{"formula": "Mg2NH", "sg": "R-3m", "xc": "GW (G0W0 from HSE06)", "calculated lowest direct bandgap [eV]": 3.543}
{"formula": "triclinic RbLi2InBr5Cl", "sg": "P1", "xc": "r2SCAN meta-GGA", "average high-frequency dielectric constant": 2.784, "static refractive index n(0) averaged over directions": 1.669}
{"formula": "orthorhombic La2GaSi3", "sg": "Pmm2", "xc": "r2SCAN meta-GGA", "volume [Å³/atom]": 22.1}
{"formula": "orthorhombic In2Ga3Sb5", "sg": "Imm2", "xc": "LAK", "remark": "doubtful: it includes the strain energy of another functional's geometry", "formation energy from the elements [eV/atom]": -0.28}
{"formula": "orthorhombic GaAl2PBi2", "sg": "Imm2", "xc": "r2SCAN meta-GGA", "volume [Å³/atom]": 27.6}
{"formula": "monoclinic Sc2InAlN4", "sg": "Pm", "case": "+1% uniaxial strain parallel to [010]", "xc": "HSE06 hybrid DFT", "calculated electronic band gap [eV]": 2.85}
{"formula": "tetragonal SrPt3P", "sg": "P4mm", "xc": "DFT (PBEsol)", "formation energy from the elements [eV/atom]": -0.85}
{"formula": "InAl2N3", "sg": "I-4m2", "case": "-3% uniaxial strain along [110]", "xc": "HSE06+BSE", "refractive index at 589 nm including excitonic effects": 2.479}